Q: What does DFT (r2SCAN) give for Ta2MgO6 (Pbcn, #60)?
A: The Eb (electron polaron) is 360 meV.